{"compound": "Al6 As1 P3 Sb2", "space_group": "C2, #5", "method": "GGA-PBEsol", "Voigt–Reuss–Hill shear modulus [GPa]": 37.18, "Young's modulus (Voigt–Reuss–Hill average) [GPa]": 94.99, "highest Γ-point phonon frequency of the simulation cell [cm-1]": 405.7, "enthalpy of mixing ΔH_mix from the I-4m2 end members Al3As2Sb and Al3P2Sb [meV atom⁻¹]": 1.382, "Poisson's ratio (Hill)": 0.277, "empirical Vickers hardness estimate [GPa]": 5.614}
{"compound": "α-Sn", "space_group": "Fd-3m, #227", "method": "PET-MAD-S 1.6 (machine-learned potential)", "Voigt–Reuss–Hill shear modulus [GPa]": 19.09, "Young's modulus (Voigt–Reuss–Hill average) [GPa]": 49.08, "single-crystal elastic constant C11 [GPa]": 54.60, "single-crystal elastic constant C12 [GPa]": 29.80, "single-crystal elastic constant C44 [GPa]": 25.51, "Poisson's ratio (Hill)": 0.285, "observed": "C11 = 69 GPa (semiconducting form), C12 = 29.3 GPa (semiconducting form), C44 = 36.2 GPa (semiconducting form); Sn (I41/amd): shear modulus = 20 GPa, Young's modulus = 50 GPa (293 K, annealed), Poisson's ratio = 0.342"}
{"compound": "Al4As3PO16", "space_group": "I-4", "method": "MACE-MPA-0 (machine-learned potential)", "Voigt–Reuss–Hill shear modulus [GPa]": 19.30, "Young's modulus (Voigt–Reuss–Hill average) [GPa]": 45.15, "single-crystal elastic constant C11 [GPa]": 42.29, "single-crystal elastic constant C12 [GPa]": 4.30, "single-crystal elastic constant C13 [GPa]": 16.35, "single-crystal elastic constant C33 [GPa]": 52.05}
{"compound": "Ta3NbAs3P", "space_group": "C2", "method": "PET-MAD-S 1.6 (machine-learned potential)", "Voigt–Reuss–Hill shear modulus [GPa]": 97.45, "Young's modulus (Voigt–Reuss–Hill average) [GPa]": 243.8, "highest Γ-point phonon frequency of the simulation cell [cm-1]": 344.7, "enthalpy of mixing ΔH_mix from the C2 end members Nb4As3P and Ta4As3P [meV atom⁻¹]": 1.418, "Poisson's ratio (Hill)": 0.251, "vL (polycrystal) [km/s]": 5.184}
{"compound": "Mo3 Nb1 Ta1 Ti1", "space_group": "Cmm2, #35", "method": "PET-OMat-S (machine-learned potential)", "Voigt–Reuss–Hill shear modulus [GPa]": 47.88, "Young's modulus (Voigt–Reuss–Hill average) [GPa]": 132.9, "Poisson's ratio (Hill)": 0.388, "vL (polycrystal) [km/s]": 5.074, "vt (polycrystal) [km/s]": 2.172, "Debye temperature derived from elastic moduli [K]": 286.3}
{"compound": "Al3PN2", "space_group": "Cmc21", "method": "GGA-PBE", "Voigt–Reuss–Hill shear modulus [GPa]": 79.59, "Young's modulus (Voigt–Reuss–Hill average) [GPa]": 201.8}
{"compound": "ordered AlP0.25As0.75", "space_group": "Pmm2, #25", "method": "GGA-PBEsol", "Voigt–Reuss–Hill shear modulus [GPa]": 41.48, "Young's modulus (Voigt–Reuss–Hill average) [GPa]": 105.2, "highest Γ-point phonon frequency of the simulation cell [cm-1]": 418.4, "Poisson's ratio (Hill)": 0.268, "empirical Vickers hardness estimate [GPa]": 6.263, "vL (polycrystal) [km/s]": 6.245}
{"compound": "In4S3", "space_group": "Pnnm", "method": "SevenNet-0 (machine-learned potential)", "Voigt–Reuss–Hill shear modulus [GPa]": 11.47, "Young's modulus (Voigt–Reuss–Hill average) [GPa]": 29.87, "highest Γ-point phonon frequency of the simulation cell [cm-1]": 253.0}